Simulation summary

Be-substituted GaAlAs2 (P-4m2, 3.12% of Ga atoms replaced, dopant density 3.4×10²⁰ cm⁻³), ordered alloy supercell, periodic charge-neutral doping, pristine r2SCAN lattice constants, SOC not included / r2SCAN meta-GGA (remark: the same calculation in HSE06 missed its lab check) / rigid-band c-axis hole optical mass of the dopant-free host at the same carrier concentration: 0.465 mₑ / conductivity effective mass perpendicular to c for the undoped host with rigid bands at the same hole concentration: 0.469 mₑ